We ran r2SCAN meta-GGA on Ba1 O8 P2 Pu1 [C2/m] and found that its hole effective mass along b is 7.5 m₀, its hole mass 9° off the a-axis is 8.8 m₀ and its hole mass 9° off the ab-plane normal is 12 m₀.

We ran r2SCAN+rVV10 on C11H9NO2 [P-1] and found that its hole eff. mass (12° from [101]) is 2.9 m₀, its hole eff. mass (16° from [110]) is 11 m₀ and its hole eff. mass (23° from [1−1−1]) is 24 m₀.

We ran r2SCAN meta-GGA on O4 Pd1 Zn2 [Imma] and found that its m*h,a is 0.79 m₀, its hole eff. mass (c direction) is 2.6 m₀ and its hole effective mass along b is 3.5 m₀.

We ran r2SCAN+rVV10 on Ba1 S2 Sn1 [Pnma] and found that its hole eff. mass (c direction) is 0.51 m₀, its hole effective mass along b is 0.91 m₀ and its m*h,a is 2.4 m₀.

We ran r2SCAN+rVV10 on CsGaSnS4 [P21/m] and found that its hole effective mass along b is 0.40 m₀ and its m*h,a is 3.0 m₀.

We ran r2SCAN+rVV10 on K6HBr5 [C2/m] and found that its effective mass of holes in the [101] direction is 23 m₀, its hole effective mass along b is 37 m₀ and its effective mass of holes in the [10−1] direction is 42 m₀.

We ran r2SCAN+rVV10 on RbCuI2Br6 [P-1] and found that its effective mass of holes in the [10−1] direction is 3.4 m₀, its hole effective mass at 3° from the normal to the ac plane is 4.9 m₀ and its hole eff. mass (7° from [101]) is 8.5 m₀.

We ran r2SCAN+rVV10 on RbMgP [P4/nmm] and found that its in-plane (ab) hole effective mass is 0.66 m₀ and its hole eff. mass (c direction) is 5.6 m₀.

When Ce1 Cl4 F2 Rb2 [C2/m] is calculated with r2SCAN+rVV10, the hole eff. mass (19° from [101]) is 1.3 m₀, the hole effective mass along b is 8.9 m₀ and the hole eff. mass (19° from [10−1]) is 9.1 m₀.

We ran r2SCAN meta-GGA on Ag2VO2(AsO4) [P-1] and found that its hole eff. mass (17° from [01−1]) is 3.6 m₀, its hole eff. mass (16° from [101]) is 4.3 m₀ and its hole eff. mass (7° from [1−1−1]) is 14 m₀.

We ran r2SCAN meta-GGA on Ca1 Hf1 O6 Sc2 [R3] and found that its in-plane (ab) hole effective mass is 3.1 m₀ and its hole eff. mass (c direction) is 4.5 m₀.

We ran r2SCAN+rVV10 on β-hafnium nitride iodide and found that its in-plane (ab) hole effective mass is 0.60 m₀ and its hole eff. mass (c direction) is 2.6 m₀.

We ran r2SCAN+rVV10 on Cl6 Hg1 Tl1 U1 [P-31c] and found that its in-plane (ab) hole effective mass is 11 m₀ and its hole eff. mass (c direction) is 2.0 m₀.

When Li2 Rb2 S1 Se1 [P4mm] is calculated with r2SCAN+rVV10, the in-plane (ab) hole effective mass is 1.0 m₀ and the hole eff. mass (c direction) is 7.7 m₀.

We ran r2SCAN+U on SrNi2V2O8 [I41cd] and found that its in-plane (ab) hole effective mass is 15 m₀ and its hole eff. mass (c direction) is 16 m₀.

We ran r2SCAN meta-GGA on Ba2 H1 O3 Sc1 [P4/nmm] and found that its in-plane (ab) hole effective mass is 2.0 m₀ and its hole eff. mass (c direction) is 5.5 m₀.